O vacancy plus F close to the interface between monoclinic-phase HfO₂(001) and amorphous SiO₂, distance to interface 1 = 5.9 Å, in m-HfO₂ | HSE06 (remark: one site in one model; this method missed its lab check) | transition level above valence band of monoclinic HfO2 (+1/0): 5.45 eV | transition level above valence band of monoclinic HfO2 (0/-1): 5.56 eV